Within PET-OMat-S (machine-learned potential), a neutral Mg vacancy (VMg) in MgCuSi (P31m) (27-atom supercell, referenced to the pure elements) is found to have a defect formation energy of 1.38 eV.
A neutral Al vacancy (site 1 of 5) in AlN (R3m) (70-atom cell, N-rich) was studied in r2SCAN meta-GGA, where its defect formation energy equals 6.34 eV.
A neutral Ag vacancy (4-fold site) in Ag5F3Br2 (C2/m) (30-atom cell, from the pure elements) was studied in GAM (remark: doubtful: it includes the strain energy of another functional's geometry), where its defect formation energy equals 0.84 eV.
Within r2SCAN+D3(BJ), a neutral Ti vacancy (VTi) in Ti2Pd5 (P-1) (supercell of 28 atoms, under palladium-rich conditions) (remark: doubtful: it includes the strain energy of another functional's geometry) is found to have a defect formation energy of 1.00 eV.
Within vdW-DF-cx, a neutral Sn vacancy (VSn) (site 2 of 3) in Pb3Sn3SSe5 (P3m1) (36-atom supercell, referenced to the pure elements) (remark: doubtful: it includes the strain energy of another functional's geometry) is found to have a defect formation energy of 1.68 eV.
A neutral He interstitial (He_i) in K2IrF6 (P-3m1) (27-atom supercell, referenced to the pure elements) was studied in SOGGA (remark: doubtful: it includes the strain energy of another functional's geometry), where its defect formation energy equals 0.76 eV.
A neutral Mo vacancy in V6MoAl (Pm-3) (32-atom cell, from the pure elements) was studied in r2SCAN+SOC, where its defect formation energy equals 3.04 eV.
Within GGA-PBEsol, a neutral Co vacancy (VCo) (site 1 of 4) in TiTa2NbCo8 (Pmm2) (24-atom supercell, referenced to the pure elements) is found to have a defect formation energy of 2.20 eV.
A neutral Rh vacancy (VRh) (site 2 of 5) in CrFeRh14 (P4/mmm) (32-atom supercell, referenced to the pure elements) was studied in GGA-PBEsol, where its defect formation energy equals 1.66 eV.
A neutral Sr vacancy (VSr) (site 2 of 2) in Sr2TlInI6 (R3) (30-atom supercell, referenced to the pure elements) was studied in DFT-LDA (remark: doubtful: it includes the strain energy of another functional's geometry), where its defect formation energy equals 5.13 eV.
A neutral Hf vacancy (VHf) in Ti5Hf2C2N5 (C2/m) (42-atom supercell, referenced to the pure elements) was studied in SevenNet-0 (machine-learned potential), where its defect formation energy equals 4.34 eV.
Neutral antisite Y on the Mg sublattice (YMg) (next to 4 Mg and 4 Y) in Mg2YAg (F-43m) (32-atom supercell, referenced to the pure elements) was studied in r2SCAN+SOC (remark: doubtful: it includes the strain energy of another functional's geometry), where its defect formation energy equals 0.94 eV.
Within DFT-LDA, neutral antisite S on the Sn sublattice (SSn) (site 1 of 2) in TiSn2PtS8 (P2/m) (24-atom supercell, referenced to the pure elements) (remark: doubtful: it includes the strain energy of another functional's geometry) is found to have a defect formation energy of 2.56 eV.
A neutral S vacancy (VS) in La3SO3 (R-3) (28-atom supercell, referenced to the pure elements) was studied in PET-OMat-S+D3(BJ) (machine-learned potential), where its defect formation energy equals 5.11 eV.
Neutral antisite Cu on the Te sublattice (CuTe) in Cu2ZnSiSe3Te (Cm) (32-atom supercell, referenced to the pure elements) was studied in SevenNet-l3i5 (machine-learned potential), where its defect formation energy equals 2.11 eV.
A neutral Sr vacancy (VSr) in SrNbO3 (R-3c) (40-atom supercell, referenced to the pure elements) was studied in r2SCAN meta-GGA (remark: doubtful), where its defect formation energy equals 2.05 eV.